First-principles data

Ba$_3$CaS$_4$ (space group I4/mmm); SevenNet-l3i5 (machine-learned potential); energy relative to the P4/mmm order -7.410 meV/atom
GdZn$_2$SiGe (space group I4mm); r2SCAN (remark: doubtful: it includes the strain energy of another functional's geometry); energy relative to the P4/mmm order 6.445 meV/atom
Ti$_4$Mn$_3$Fe (space group I4/mmm), I4/mmm-ordered, unlike-pair fraction 50%; optB88-vdW (remark: doubtful: it includes the strain energy of another functional's geometry); energy relative to the P4/mmm order -0.690 meV/atom
Pb4SSeTe2 (space group #139); PBEsol; energy relative to the P4/mmm order -14.78 meV/atom